substitutional Zr at the Sc site 4.9 Å below the Al/Sc-terminated Al$_3$Sc(111) surface
functional: r²SCAN+rVV10 on rescaled rev-vdW-DF2 geometries
remark: the same calculation in rev-vdW-DF2 missed its lab check on pure metals
substitution energy (Zr taken from solid Zr, Sc returned to solid Sc): -0.25 eV

clean W(110), C atom (bonded to 3 H and N; one of 8 alike) of intact adsorbed Hf(NMe2)4, coverage = 0.88/nm2
functional: r²SCAN on r²SCAN+rVV10 geometries
remark: at best metastable, as a reacted form is lower
Bader charge of C (ground state): 0.40 e
range of the initial-state C 1s shifts over the like atoms (highest less lowest): 0.56 eV

baddeleyite (zirconia), Zr$_{\mathrm{i}}$ defect, charge -1, spin 1/2, about C1 symmetry, nucleus: Zr with 6 O at 2.13 to 2.48 Å and 2 Zr at 2.63 to 2.67 Å, part of the defect, 2.67 Å from the atom with the most spin
functional: DFT-HSE06
remark: hardly checked against measurements for such a metal; much of the isotropic part may be the PAW potential's error; the isotropic part is numerically unsure by about 3 MHz; the orbital term is left out, and may be large; the isotropic part lacks core polarization
isotropic ⁹¹Zr hyperfine coupling a: -79.7 MHz

Al$_8$Mo$_3$ in C2/m, monoclinic, random distribution of Mo on the Al sublattice, Al-site fraction 8%, overall site fraction 6.1/100
functional: LDA on PBEsol geometries
density of states at the Fermi level: 0.34 states/(eV atom)